Computed values

* MgO (Fm-3m), Li on Mg's site next to Na on Mg's site, charge -1, spin 1/2, about Cs symmetry, nucleus: Na with 6 O at 2.20 to 2.26 Å, part of the defect, 2.26 Å from the atom with the most spin: r2SCAN on HSE06 geometries (remark: HSE06, which gave the structure, may spread the hole too far; the isotropic part lacks core polarization) a$_{iso}$(²³Na) -7.39 MHz, axial component (A∥ − A$_{iso}$)/2 of the sodium-23 hyperfine tensor 1.79 MHz